First-principles data

* NaCa3Dy2Ru6Si6 (P4mm): r²SCAN Wulff shape elongation 1, equilibrium crystal shape (ECS) flatness 4.51, relative area of the most exposed facet family in the Wulff construction 70 %, average surface energy of the equilibrium crystal shape 0.74 J/m2, energy of formation of a 5 nm nanocrystal -0.588 eV/atom, equilibrium crystal shape (ECS) sphericity Ψ 0.65
* NaMg11Hf11TiB48 (P6/mmm): r²SCAN ΔEf -0.6 eV/atom